Computed values

At the HSE level, an Al dopant on a Si site in 4H-SiC (#186) (substitutional site 2b, coordination number 4 with C ligands, mean bond length at the site 1.89 Å) (remark: may be too deep; the host's gap may be too narrow; not checked against measurements) shows an acceptor ionization energy (-/0) of 0.27 eV and a (-/0) charge transition level below the CBM of 2.87 eV. In the lab, SiC (4H, P63mc) shows a defect level above the valence band of 191 meV, or 0.191 eV (for Al, acceptor, hexagonal site, photoluminescence) and a defect level above the valence band of 0.19 eV (for Al, acceptor, shallower of two levels, thermal admittance spectroscopy).
According to PBEsol on r²SCAN+rVV10 geometries, F-doped 180° (100) domain wall (F on the O site) in the polar orthorhombic Pca2_1 phase of HfO$_2$ (with the tetragonal pattern reversed and the polar layers in register, charge +1, defect at (0.25, 0.75, 0.25) of the non-polar parent's cell, 3-fold O site, one defect per 51 Å² of wall, wall moving with oxygen crossing the cation plane) (remark: not checked against measurements) has a clean-wall barrier for an equal wall area of 0.103 eV.
At the r²SCAN on r²SCAN+rVV10 geometries level, a free-standing (-111) film of 6 cation layers cut from monoclinic (P21/c) HfO2 (bare, doped with 1 Ti for Hf per 44 Å² cell, dopants in the outermost cation layer) (remark: not checked against measurements) shows a dissolution energy of rutile TiO$_2$ with displaced host cations forming monoclinic HfO$_2$ of 0.056 eV per Ti and a dopant-induced shift in the vacuum-level step ΔE$_{vac}$ (dopant side minus far side) of 0.15 eV.
At the HSE06-D3(BJ)//r²SCAN+rVV10 level, the etch step (*O)2SiF2 + HF(g) + HF(g) → (*O)SiF3 + *OH + HF(g) (HF breaking the Si-O back bond, with a second HF as the proton's relay) on amorphous SiO2 with 4.1 OH per nm² (at a site where one Si atom starts bonded to F at 1.58, F at 1.58, O at 1.59, O at 1.61 Å, 1.45 nm² cell) (remark: not checked against measurements; one patch of a glass that a learned potential made; one site of one small amorphous model; the reference surface relaxed to a lower form; the surface is metastable, as it has a lower form) shows an E$_{ads}$ of both molecules together before reaction (negative if bound) of -1.05 eV, a ΔE$_{rxn}$ (separated reactants → separated products) of -0.24 eV, a reaction energy from the separated reactants to the separated products, at the best site found of -0.49 eV and a ΔE$_{rxn}$ (separated reactants → adsorbed products, before desorption) of -0.91 eV.
At the optB88-vdW//rev-vdW-DF2 level, atomic Cl coadsorbed with 15.7 preadsorbed Si atoms per nm² on Ru(0001) (1.02 nm² of surface per periodic cell) (remark: the same calculation in rev-vdW-DF2 missed its lab check on clean surfaces; the layer is metastable) shows a ΔE$_{ads}$ (negative for stable adsorption) of -3.04 eV and a change in adsorption energy relative to the clean surface (positive = weaker binding) of 0.90 eV.
According to vdW-DF2, oxygen adatom on the clean TiN (100) surface (adsorbate density 0.86 nm^-2) (remark: the same calculation in r2SCAN+rVV10 missed its lab check; a bond of the surface opens) has a binding energy to the surface (negative if bound) of -6.25 eV and an adsorption energy referenced to half a gas-phase O$_2$ molecule of -3.56 eV.
According to RPBE, Al (Fm-3m) (in uniaxial strain normal to (111), lateral lattice held) has a true stress at 1.2% elongation of 1.35 GPa, a true stress at 3% elongation of 3.10 GPa, a true stress at 6% elongation of 5.44 GPa, a true stress at 9% elongation of 7.17 GPa, a true stress at 12% elongation of 8.43 GPa and a true stress at 15% elongation of 9.33 GPa.
At the ωB97M-V/SMD//B3LYP-D4 level, the second intermediate in the aqueous cleavage of the Ge-O bond of Ge(OH)3-OH by H3PO4 (3 further explicit waters, etchant at 1 mol/L, associative path; at this point: adduct) shows a Ge–O(leaving group) Wiberg bond index of 0.33, an IAO charge on the central Ge atom of 1.76 e and an IAO charge on the leaving O of -0.70 e.
According to TASK on r²SCAN geometries, GaAs (F-43m) with Zn on 6.25% of the Ga sites (1.4×10²¹ cm⁻³) (periodic array of neutral dopants, at the undoped r2SCAN lattice, no spin-orbit coupling) (remark: the same calculation in HSE06 missed its lab check) has a shift of the absorption onset to higher energy on adding as many holes to the rigid bands of the undoped host of 0.637 eV, an optical m* (undoped host, RBA, same hole density p) of 0.425 m_e and an unscreened plasma energy of the undoped host in the rigid-band approximation at the same hole concentration of 2.11 eV.
At the RPBE level, substitutional Cu on Si sites at the (112)[1$\bar{1}$0] symmetric tilt grain boundary of C11b-MoSi$_2$ (area per solute atom of 0.82 nm²) (remark: not checked against measurements) shows a segregation energy at the most stable site, relative to a substitutional site in bulk MoSi$_2$ (negative = favorable segregation) of -0.55 eV.
At the r²SCAN level, a F–vacancy defect pair (F$_{\mathrm{O}}$–v$_{\mathrm{O}}$) in monoclinic HfO$_2$ (#14) (energetically preferred configuration in each charge state) (remark: not checked against measurements) shows a relaxation volume ΔV$_{rel}$ of the +1 charge state, Fermi energy at the valence band edge of -1.7 Å³, a relaxation volume ΔV$_{rel}$ of the +1 charge state, Fermi energy at the conduction band edge of -0.9 Å³, a dE_f/dε_∥ ((001) biaxial strain, tension positive, charge state +1, E$_F$ = E$_{VBM}$) of 18 meV/% and a strain derivative of the defect formation energy under uniaxial tension along [100], charge state +1, Fermi level at the VBM of 33 meV/%.
At the r²SCAN level, rhenium solute at the Σ5 (310)[001] coincidence-site-lattice symmetric tilt boundary in bcc molybdenum (substitutional at the most compressed Mo site, one solute per 0.78 nm²) (remark: this method missed its lab check) shows an impurity segregation energy with respect to the substitutional position in bulk Mo (negative = attractive) of -0.03 eV.